1. native-oxide model for ruthenium consisting of a disordered RuO2 layer on Ru(0001) with 3.8 OH per square nanometre, reaction C5H7O2* + H2O → Hacac + OH* at a full inhibitor layer of acetylacetone (enol) (bound by Hacac + OH* → C5H7O2* + H2O; 2.5 per nm²), A = 1.57 nm² per cell: optB88-vdW//r2SCAN+rVV10 (remark: r2SCAN+rVV10 missed its lab check on layers' densities and losses; a higher saddle may lie on the way; an unconfirmed saddle; its electronic state is in doubt; one patch of a glass that a learned potential made; the saddle covers only an earlier part of the step) transition-state energy relative to the adsorbed state 1.08 eV, energy of the transition state with respect to the separated reactants 0.04 eV